Computed values

Q: What does r²SCAN give for an O atom (bonded to 2 In and 2 Zn; 3.53 Å from the defect) at an O vacancy (charge +2; the missing O was bonded to 1 In and 2 Ga; nearest metals Ga at 2.4 Å, Zn at 2.7 Å, Ga at 2.7 Å, In at 2.8 Å and Zn at 2.8 Å) in amorphous InGaZnO4 (cooled at 3 K/ps) (remark: not checked against measurements; a learned potential made the glass; without the cell's charged background, about 0.2 eV higher per unit of positive charge; with the core hole its sign may differ)?
A: The initial-state O 1s core-level binding energy shift relative to the O average in the defect-free film is 0.24 eV and the initial-state O 1s core-level binding energy shift relative to the same atom in the defect-free structure is 0.09 eV.